Computed values

At the HSE12+SOC level, ScMoC2 (P63/mmc) shows a volume of 10.9 Å^3/atom.